Simulation summary

Calculations on tetragonal ScZr<sub>2</sub>Al (I-4m2) with DFT (LDA) yield a near-Fermi-level density of states (DOS, window half-width ≈ 0.2 eV) of 0.717 states/eV per atom and a ⟨v<sub>F</sub>⟩ of 2.686 10⁵ m/s. With TM, we obtain for SrPt2Zn3 (P6/mmm) a near-Fermi-level density of states (DOS, window half-width ≈ 0.2 eV) of 0.351 states/eV per atom. Experiment gives unstrained Fe3Ga (Fm-3m) an ordered moment of 2.18 μB (for Fe, 298 K, site D). Calculations on D019 Fe<sub>3</sub>Ga (P6<sub>3</sub>/mmc) (-0.8% [0001] uniaxial strain) with DFT-PBEsol yield a near-Fermi-level density of states (DOS, window half-width ≈ 0.2 eV) of 0.780 states/eV per atom, a degree of spin polarisation around E<sub>F</sub> of 17.85 %, a largest atomic spin magnetic moment of 2.140 μB, a strain energy per atom of 0.620 meV/atom and a uniaxial stress (tension positive) of -2.081 GPa. With DFT-PBEsol, we obtain for cubic ZnRh<sub>2</sub>In (Fm-3m) a near-Fermi-level density of states (DOS, window half-width ≈ 0.2 eV) of 0.322 states/eV per atom.